When an H atom (neighbours Ga at 1.53 Å (which has 3 O); nearest O at 2.26 and 2.64 Å) at an O vacancy with one H 3.0 Å away (charge -1; as H on metal; the missing O was bonded to 2 Ga and 1 Zn; the metals nearest to the vacant site are Zn at 1.8 Å, In at 2.0 Å, In at 2.5 Å, Ga at 3.3 Å and Ga at 3.5 Å) in amorphous phase of In-Ga-Zn-O with 2:3:1 cation stoichiometry is calculated with r²SCAN (remark: such values missed their lab check, which had only other elements; a learned potential made the glass; metals trap two of the electrons, and in HSE06 such forms are almost never as stable as charge +1; includes a lasting rearrangement of the glass), the ²H quadrupolar coupling constant (C_Q) is 0.086 MHz and the EFG tensor asymmetry is 0.05.
We ran r²SCAN on HSE06 geometries on the point defect Co_{Ga} in zinc-blende GaAs (charge -1, spin 3/2, about Td symmetry, nucleus: Ga with 4 As at 2.45 to 2.46 Å, 6.94 Å from the atom with the most spin, mean of 12 alike) (remark: the isotropic part lacks core polarization; in a test radical the isotropic part was over 25% off the all-electron value) and found that its ⁶⁹Ga isotropic hyperfine coupling is -0.79 MHz and its ⁶⁹Ga anisotropic hyperfine parameter b (A∥ = a + 2b) is 0.06 MHz.
We ran r²SCAN with a full core hole on an O atom (neighbours Ga at 1.89 Å (which has 5 O), Zn at 2.02 Å (4 O), Zn at 2.06 Å (4 O), In at 2.20 Å (6 O)) in amorphous phase of In-Ga-Zn-O with 2:1:3 cation stoichiometry (defect-free, melt-quenched sample 1, broadened by 1 eV, energy scale aligned to the experimental peak of ZnO) (remark: such values missed their lab check; a learned potential made the glass) and found that its O K-edge absorption threshold (taken at a cross-section of 0.25 Mb) is 532.22 eV, its center of gravity of the O K-edge absorption from 528 to 548 eV is 538.78 eV, its energy position of peak 1 of 2 in the O K-edge X-ray absorption near-edge structure is 534.5 eV and its O K-edge NEXAFS peak energy (2nd peak out of 2) is 539.4 eV.
When the point defect Si_{In} in hexagonal InN (charge state +1, free-carrier scattering neglected, defect concentration 1 × 10²⁰ cm⁻³) is calculated with PBEsol (partly with r²SCAN force constants) + T-matrix and Boltzmann transport (remark: the same calculation in r2SCAN missed its lab check on dopants that give free carriers; the defect's scattering is probably a little low; the host's gap nearly or wholly closes in this functional), the lattice thermal conductivity perpendicular to the c axis at 300 K is 57.0 W m-1 K-1 and the κ_ph(300 K) along c is 61.0 W m-1 K-1.
We ran r²SCAN+rVV10//rev-vdW-DF2 on H2O2* dissociation to 2 OH* on Rh(111) pre-covered with 6.0 Cl atoms/nm² (cell cross-section 1.01 nm^2) (remark: the same calculation in rev-vdW-DF2 missed its lab check on clean surfaces' barriers; the saddle has no imaginary mode on a rigid slab; the saddle is mainly another motion than the bond's breaking; the slab's lower magnetic state isn't used; the clean surface's value is doubtful) and found that its difference in gas-referenced transition-state energy between the covered and clean surfaces (covered − clean) is 0.00 eV.
We ran rev-vdW-DF2 on the band of the O-H stretch of hydrogen-bonded OH bonded to two Hf (the 3rd highest in wavenumber of 3 such; one mode per cell) at the reacting site after the step O-H* + TaCl5 → O-TaCl4* + HCl on HfO2(-111) (monoclinic, hydroxylated, terminal OH 2.3/nm², bridging OH 2.3/nm²) (supercell cross-section 1.3 nm²) (remark: the product may have lower forms) and found that its bond length averaged over the stretching bonds is 1.015 angstrom.
We ran RPBE on r²SCAN geometries on vacancy-mediated migration of Sc in AuAl2 intermetallic (space group Fm-3m) (occupying the Al lattice site, associated with a missing Al atom) (remark: not checked against measurements; activation energies built on it missed their lab check) and found that its barrier to long-range 3D migration is 0.88 eV and its highest transition-state energy among the impurity hops, referenced to the ground-state impurity–vacancy complex is 0.40 eV.
We ran r²SCAN on the point defect Li_{Mg} in MgO (magnesium oxide) (space group Fm-3m) (charge state -1) (remark: such values missed their lab check, which had only other elements; the frozen core may make Mg's shifts 10 to 20% too large) and found that its Mg 2p ΔBE (initial state, defective minus perfect crystal, 9-atom average at 2.9 Å from the defect center) is -0.43 eV and its Mg 2p ΔBE (initial state, defective minus perfect crystal, 2-atom average at 4.2 Å from the defect center) is -0.45 eV.
We ran rev-vdW-DF2 on the surface reaction Al(CH3)2Cl2* → Al(CH3)2Cl* + Cl* over θ-CuAl2(101) (Al/Cu termination) (remark: this method missed its lab check) and found that its activation barrier relative to the adsorbed reactant is 0.25 eV.
When Al on Hf's site next to Sr on Hf's site in HfZrO4 (space group Pc) (polar orthorhombic phase, Hf and Zr in alternate (001) planes, charge -3) is calculated with r²SCAN (remark: such values missed their lab check, which had only other elements), the initial-state ΔBE(Zr 3d) vs. defect-free crystal (single atom at r = 4.9 Å from defect center) is -0.64 eV.
We ran LC-ωPBE-D3(BJ)/SMD//B3LYP-D4 on the Ge–H bond of the SiGe model cluster Ge(SiH3)3–H oxidized by aqueous CH3C(O)OOH in the presence of HF (concerted oxidation pathway, 3 extra explicit waters, 1 mol L⁻¹ pre-associated etchant) (remark: this method missed its lab check; the change with temperature is unreliable; B3LYP-D4 and ωB97M-V disagree, so the saddle may be misplaced; ωB97M-V's barriers for Ge and SiGe are far above those from measured etch rates) and found that its log10 of the pseudo-first-order Eyring rate constant per bond in s⁻¹ at 80 °C and 1 mol/L preassociated etchant is -10.0.
When an In atom (bonded to 5 O at 2.05 to 2.24 Å) in amorphous phase of In-Ga-Zn-O with 1:3:6 cation stoichiometry (quenched, defect-free, sample ID 6) is calculated with r²SCAN (remark: such values missed their lab check, which had only other elements; a learned potential made the glass), the ¹¹⁵In NMR quadrupolar coupling parameter C_Q is -150 MHz and the EFG tensor asymmetry is 0.28.